Simulation summary

According to r2SCAN+D3(BJ), BiAs₇O₁₂ (P1) has an energy of formation of -1.27 eV/atom.
According to PBEsol+DMFT, Cr (Im-3m) has a largest lasting moment of a d shell in the paramagnet of 0.140 μB, a largest instantaneous moment of a d shell of 1.929 μB and a mass enhancement of the quasiparticles of 1.235.
According to DFT-r2SCAN, SrPbMo₂O₈ (I-4) (constrained to the CaPbMo₂O₈ lattice) has a mean electron mass of 1.77 m_e.
According to DFT-PBEsol, Sc₃Cd₂In (P4/mmm) (+2.4% (100) biaxial strain, out-of-plane dimension fixed) has a density of states within about 0.2 eV of the Fermi level of 1.009 states/eV per atom, an energy relative to the unstrained cell of 10.60 meV/atom and a mean in-plane stress, positive in tension of 3.397 GPa.
According to DFT-HSE06, InBPSb (P3m1) has a theoretical smallest direct gap of 1.200 eV.
According to DFT-HSE06, PdAgGa₂ (P4/mmm) (constrained to the PdCuGa₂ lattice) has a theoretical band gap of 0.00 eV.
According to MACE-MPA-0 (machine-learned potential), Cu₆TaVTe₈ (P-4m2) (+3% (110) biaxial strain, out-of-plane dimension fixed) has an energy relative to the unstrained cell of 10.21 meV/atom and a mean in-plane stress, positive in tension of 1.917 GPa.
At the DFT-PBEsol level, FePt₃Ni₁₂ (P4/mmm) (under an applied pressure of 8 GPa) shows a net moment of 0.70 μB/atom.
According to BEEF-vdW, Fe₃Co₄Ga (P4/mmm) has a net moment of 1.77 μB/atom.
According to PET-MAD-S 1.6 (machine-learned potential), BaAl₂S₄ (I422) has a shear modulus (Hill average) of 22.04 GPa, a Young's modulus (Hill average) of 54.83 GPa, an elastic constant C11 of 58.29 GPa, an elastic constant C12 of 19.23 GPa, an elastic constant C13 of 16.79 GPa and an elastic constant C33 of 108.7 GPa.
According to DFT-HSE06, Hg₂Be₃Se₃Te₂ (Cm) ([010] axis strained uniaxially by -2%) has a theoretical smallest direct gap of 1.213 eV, an energy relative to the unstrained cell of 2.344 meV/atom and a uniaxial stress, positive in tension of -1.585 GPa.
According to DFT-HSE06, CuBS2 (I-42d) (-1.6% biaxial strain in the (100) plane) has a volume of 13.9 Å³/atom.
At the HSE06+D3(BJ) level, C5H8F4N2O (C2/c) (+0.75% biaxial strain in the (001) plane) (remark: doubtful) shows a mean electron mass of 2.30 m_e.
According to DFT-r2SCAN, LiHg2TlTe4 (I-42m) has a mean electron mass of 0.06 m_e.
According to TPSSh, scheelite-type BaWO₄ ([001] axis strained uniaxially by -3.6%) has a theoretical smallest direct gap of 5.823 eV.
At the AM05 level, Sr₄MgZn₃ (P4/mmm) shows a density of states within about 0.4 eV of the Fermi level of 0.711 states/eV per atom.
According to DFT-r2SCAN, CrW₃C₂N₂ (P-6m2) (remark: doubtful: two programs disagree under PBEsol) has an extinction coefficient at 589 nm of 3.795 and an extinction coefficient at 193 nm of 2.437.
According to r2SCAN+D3(BJ), C₂ZnN₂ (I-42d) (under an applied pressure of 12 GPa) has a volume of 12.4 Å³/atom.
At the DFT-r2SCAN level, LaNiO6I (P312) shows a volume of 13.4 Å³/atom.
According to CHGNet 0.3.0 (machine-learned potential), NbNi₂ (P6₃/mmc) has a volume of 13.0 Å³/atom.
At the DFT-HSE06 level, Fe₈GaC₄ (I4/m) (constrained to the Fe₈GaN₄ lattice) shows a largest spin moment on one atom of 2.266 μB.
According to r2SCAN+D3(BJ), W₃S₂Se₄ (P3m1) ([11-20] axis strained uniaxially by +1.5%) has a hole mass (harmonic mean over directions) of 0.821 m_e, an energy relative to the unstrained cell of 2.712 meV/atom and a uniaxial stress, positive in tension of 2.887 GPa.
According to DFT-PBEsol, B₂Al₃As₄Sb (Imm2) has a shear modulus (Hill average) of 46.21 GPa, a Young's modulus (Hill average) of 116.9 GPa, a Poisson's ratio (Hill average) of 0.265, a Vickers hardness (empirical estimate) of 6.978 GPa, a longitudinal speed of sound in a polycrystal of 5.769 km/s and a transverse speed of sound in a polycrystal of 3.262 km/s.
According to N12-SX, CaZnSi (P6₃/mmc) (biaxial ε_∥ = -2.25%, (0001) plane) has a theoretical band gap of 0.00 eV.
At the DFT-PBEsol level, Mg₃Cd₄Se₇ (R3m) (remark: without LO-TO splitting) shows a top optical phonon of 311 cm-1.
At the DFT (LDA) level, Pb₂CaNAs (P4/mmm) shows a theoretical band gap of 0.00 eV.
According to SevenNet-l3i5 (machine-learned potential), Mn₃Fe₃Co₂Ni₂ (P4mm) (-2.25% (001) biaxial strain, out-of-plane dimension fixed) has an energy relative to the unstrained cell of 15.16 meV/atom and a mean in-plane stress, positive in tension of -11.61 GPa.
At the r2SCAN-L level, ScPtPd₂ (P4/mmm) shows an energy of formation of -0.90 eV/atom.
According to DFT-r2SCAN, K₃In₂Br₅ (I4/mmm) has a hole mass (harmonic mean over directions) of 0.447 m_e.
According to PET-MAD-S 1.6 (machine-learned potential), ZrTi₃B₂ (P-1) (+1.5% (100) biaxial strain, out-of-plane dimension fixed) has an energy relative to the unstrained cell of 5.861 meV/atom and a mean in-plane stress, positive in tension of 4.338 GPa.
At the HSE06+D3 level, C₅H₄N₂O₃Se₂ (P-1) shows a mean electron mass of 2.75 m_e.
At the AM05 level, SrCd₂Hg₆ (Immm) shows a density of states within about 0.2 eV of the Fermi level of 0.338 states/eV per atom.